Computed values

compound  case  method  remark  result
Cl_O in the W(110)/a-SiO$_2$/W(110) stack with 1.8 excess O per nm²  site coordinated to 1 Si and 2 W, 2.2 Å from the electrode's surface plane at interface 1, 8.8×10¹³ cm⁻²  DFT-PBEsol  one site in one model; the defect moves or rebonds away from this site  defect-induced gain in Bader electrons of the electrode -0.11; net Bader charge of the Cl atom -0.56 e
interstitial H in a stack of monoclinic HfO$_2$(001) sandwiched between TiN(111) electrodes  separation of 0.9 Å from the electrode's top atomic plane facing interface 1, areal concentration 6.3×10¹³ cm⁻²  DFT-PBEsol  one site in one model  defect-induced gain in Bader electrons of the electrode -0.46; net Bader charge of the H atom -0.64 e
interstitial F in a stack of orthorhombic Hf0.5Zr0.5O2 between W(001) electrodes with 6.0 more O per nm²  separation of 2.5 Å from the electrode's top atomic plane facing interface 1, areal concentration 7.5×10¹³ cm⁻²  DFT (r2SCAN)  one site in one model; the defect moves or rebonds away from this site  defect-induced gain in Bader electrons of the electrode -0.55; nearest-neighbour distance of the F atom (F–Zr) 2.09 Å; net Bader charge of the F atom -0.80 e
C_O in the Mo(110)/a-Al$_2$O$_3$/Mo(110) stack with 6.2 excess O per nm²  site coordinated to 1 Al and 3 Mo, 0.9 Å from the electrode's surface plane at interface 1, 8.9×10¹³ cm⁻²  DFT (r2SCAN)  one site in one model; the defect moves or rebonds away from this site; includes another atom's leaving its site  defect-induced gain in Bader electrons of the electrode -0.37; nearest-neighbour distance of the C atom (C–Al) 1.88 Å; net Bader charge of the C atom -1.82 e